Computed values

Sr5Ni4Zn (C2/m) / r2SCAN / occupation n_3d per Ni atom 9.1 / Ni 3d-band center vs. EF (occupied states) -1.52 eV / occupation n_3d per Zn atom 10 / Zn 3d-band center vs. EF (occupied states) -7.28 eV
Sc4MgAu5 (P4/mmm, no. 123) / r2SCAN / occupation n_3d per Sc atom 1.9 / Sc 3d-band center vs. EF (occupied states) -2.51 eV / occupation n_5d per Au atom 9.6 / Au 5d-band center vs. EF (occupied states) -5.19 eV
MgCr2Ge4O12 (C2, no. 5) / r2SCAN+U / occupation n_3d per Cr atom 4.0 / occupied Cr 3d band center relative to the valence band maximum -2.23 eV / occupation n_4s per Ge atom 0.5 / occupied Ge 4s band center relative to the valence band maximum -8.33 eV / occupation n_4p per Ge atom 1.0 / occupied Ge 4p band center relative to the valence band maximum -5.19 eV
Gd2Co3Zn14 (R-3m, no. 166) / r2SCAN / occupation n_3d per Zn atom 10 / Zn 3d-band center vs. EF (occupied states) -7.53 eV
Rb2PbGeI6 (Fm-3m, no. 225) / r2SCAN+rVV10 / occupation n_4p per Rb atom 6.0 / occupied Rb 4p band center relative to the valence band maximum -11.71 eV / occupation n_6s per Pb atom 1.9 / occupied Pb 6s band center relative to the valence band maximum -7.95 eV / occupation n_6p per Pb atom 1.7 / occupation n_4s per Ge atom 1.9
La3NTe3 (P2_1/c, no. 14) / r2SCAN+rVV10 / occupation n_5s per Te atom 1.7 / occupied Te 5s band center relative to the valence band maximum -10.10 eV / occupation n_5p per Te atom 4.6 / occupied Te 5p band center relative to the valence band maximum -1.70 eV
Ni4AlGe (Pmc21) / r2SCAN / occupation n_3d per Ni atom 8.9 / Ni 3d-band center vs. EF (occupied states) -2.06 eV / occupation n_3p per Al atom 2.4 / Al 3p-band center vs. EF (occupied states) -4.27 eV / occupation n_4s per Ge atom 1.4 / Ge 4s-band center vs. EF (occupied states) -9.96 eV
UGeS (P4/nmm, no. 129) / r2SCAN / occupation n_6d per U atom 2.5 / occupation n_5f per U atom 2.9 / U 5f-band center vs. EF (occupied states) -0.59 eV / occupation n_4s per Ge atom 1.3 / Ge 4s-band center vs. EF (occupied states) -7.95 eV / occupation n_4p per Ge atom 2.6